| Crystal | Case | Method | Remark | ΔE_B(C 1s) vs. gas-phase CpZr[N(CH3)2]3 (C bonded to 3 H and N) [eV] |
|---|---|---|---|---|
| α-cristobalite SiO2(101) with 4.9 Q³ silanols/nm² | C atom (in C9H17N2O3Zr; bonded to 2 H, N and O) of the adsorbed product of the step O-Zr(C5H5)(NMe2)2* + O3 → O-Zr(C5H5)(NMe2)(NMeCH2-OOOH)* (earlier: ZrCp(NMe2)3 binds at O-H and loses NMe2 as HNMe2), coverage 0.61 × 10¹⁴ cm⁻² | PBEsol ΔSCF on r2SCAN+rVV10 geometries | not checked against measurements; the product may have lower forms | 1.67 |